Calculated properties

Task: estimate the result of a mean-field microkinetic model on rev-vdW-DF2 (worse than guessing on published processes) for thermal ALD of Co on Co(0001) from Co(tmeda)Cl2, then HCOOH (doses: 10 Pa for 2 s then 100 Pa for 10 s, with 5 s purges, tmeda: tetramethylethylenediamine) (remark: this model missed its lab check; may miss an oxide, with no Hubbard U; the model has no sink for the precursor's carbon, so any that stays limits growth; no growth of Co, with solid C favoured; that may be false, as this functional puts deposition too far uphill).
Answer: net Co growth per cycle (100 °C) 0.00 atoms/nm² and net Co growth per cycle (200 °C) 0.00 atoms/nm²

Task: estimate the result of a mean-field microkinetic model on rev-vdW-DF2 (worse than guessing on published processes) for thermal ALD of CoSi₂ on Si-terminated CoSi₂(111) using CoCl₂(TMEDA) followed by Si₂H₆ (doses: 10 Pa for 2 s then 100 Pa for 10 s, with 5 s purges, tmeda: tetramethylethylenediamine) (remark: this model missed its lab check; growth from the precursor alone may be false; the precursor already loosens a ligand as it lands; the model has no sink for the precursor's carbon, so any that stays limits growth; some by-products' volatility is assumed; saturation is unsure, as dense layers rebuild the surface; self-limited growth; the amount may depend on the film's assumed reach).
Answer: net Co growth per cycle (400 °C) 20 atoms/nm² and net Si growth per cycle (400 °C) 41 atoms/nm²